| crystal | symmetry | case | theory | result |
|---|---|---|---|---|
| Ga7InS3Se5 | - | ultrathin sheet | HSE03 | electron affinity (EA) 3.89 eV |
| HfTiNbN3 | I4mm | - | DFT-PBEsol | mean atomic volume 10.5 Å3/atom |